According to r2SCAN+rVV10, Hg3SeS2 in C2 has an energy of formation of -0.24 eV per atom. At the r2SCAN meta-GGA level, Fe4O5 in Cmcm shows an energy of formation of -1.50 eV per atom. At the r2SCAN meta-GGA level, Ti2InN in P63/mmc shows an energy of formation of -1.21 eV per atom. At the r2SCAN meta-GGA level, ScZr7Co16In8 in Fm-3m shows an energy of formation of -0.30 eV per atom. According to r2SCAN+rVV10, LiRaSeF in P4/nmm, #129 has an energy of formation of -2.69 eV per atom. At the DFT (PBE) level, Li2LaReN4 in I-42m, #121 shows an energy of formation of -0.81 eV per atom. At the DFT (PBE) level, Ba2BiInS5 in Cmc21 shows an energy of formation of -1.28 eV per atom. According to DFT (PBE), CsTlLuF5 in P-1, #2 has an energy of formation of -3.14 eV per atom. According to HSEsol, KAu3S2 in P63mc, #186 has an energy of formation of -0.45 eV per atom. According to r2SCAN meta-GGA, YPtSi in P-62m, #189 has an energy of formation of -1.13 eV per atom. According to r2SCAN+U, Li2NiFeO4 in P2/c, #13 has an energy of formation of -1.69 eV per atom. According to DFT (PBE), Ba5Pb3O in I4/mcm, #140 has an energy of formation of -1.00 eV per atom.